DFT results

formula & space group & method & result \\
\hline
UTiO5 & P2221 & HSE & computed energy gap 2.4 eV \\
TiN on 2.2 nm HfO2 and 0.7 nm SiO2, cap plane with 1 Sc, contact plane with 4 W, second plane with 2 O & - & GGA-PBEsol & work of separation 4.46 J/m² \\
monoclinic Ga$_2$I$_3$ & P2$_1$/c & HSE & computed smallest direct band-gap energy E$_g$,dir 3.06 eV \\
tetragonal Al$_2$GeS$_4$ & I4 & r2SCAN+rVV10 & E$_{form}$ -0.9 eV/atom \\